With r2SCAN+rVV10, we obtain for a C atom (in C4H10Ga; bonded to 3 H and C; one of 2 alike) of reacted GaEt3 (split into C4H10Ga (on Al) and C2H5 (on Al)) on uncovered (111) face of aluminum (surface coverage 0.91 nm⁻²) (remark: other products may be lower) a bond length C-H of 1.09 Å, a bond length C-C of 1.53 Å and a height above the adsorbate-free surface's top heavy atom of 4.0 Å.

Calculations on the etch step (*Si)2(*SiH)Si• + SF4(g) → (*Si)2(*SiH)SiF + SF3(g) (the dangling bond taking F from SF4) on H-terminated Si(100)-(2×1) (one H per dimer atom) (simulation box with 1.18 nm² in-plane area) with HSE06-D3(BJ)//r2SCAN+rVV10 (remark: its k-points omit Γ, so the gap may be too wide) yield a computed gap of the thin slab with its surface states (before the step) of 1.47 eV, a highest occupied level of the slab (before the step, relative to vacuum) of -5.29 eV, a lowest unoccupied level of the slab (before the step, relative to vacuum) of -3.82 eV and a computed gap of the thin slab with its surface states (at the transition state) of 1.28 eV.